Calculated properties

Crystal, Space group, Case, Method, Remark, Surface energy γ [J m-2]
Hf3V2Ga6 (010) surface, "Pmmn, #59", -, r²SCAN, -, 1.87
TlAg2GaTe4, I-4, (100) surface, r²SCAN+rVV10, perhaps lowered by a distortion, 0.40
corundum-type Ti2O3 (11-23) surface, -, -, r²SCAN+rVV10, -, 1.80
Tc3FeAl4, Pmma, (001) surface, r²SCAN, -, 2.03
LiHoS2 (0001) surface, "R-3m, #166", -, r²SCAN+rVV10, -, 0.52
In5Sn2Bi5 (112) surface, "C2/m, #12", -, r²SCAN+rVV10, perhaps lowered by a distortion, 0.44
RhTe2 (210) surface, "Pa-3, #205", -, r²SCAN, -, 0.55
Y2MgGe2 (211) surface, "P4/mbm, #127", -, r²SCAN, -, 1.26
Ni4Ta2O9 (100) surface, "Pbcn, #60", -, r²SCAN, -, 1.17
PtTi3N2, P63/mmc, (10-10) surface, r²SCAN, -, 1.74
GdZnGa (11-24) surface, "P6_3/mmc, #194", -, r²SCAN, -, 1.26
ZrCoCu (011) surface, "Imma, #74", -, r²SCAN, -, 2.00
MgCd3S4 (001) surface, "P-4m2, #115", -, r²SCAN, -, 0.63
Sc2Au (101) surface, "Pnma, #62", -, r²SCAN, -, 1.52
layered perovskite Sr2RuO4, I4/mmm, (100) surface, r²SCAN, -, 1.23
DySe2 (111) surface, "P4/nmm, #129", -, r²SCAN+rVV10, -, 0.64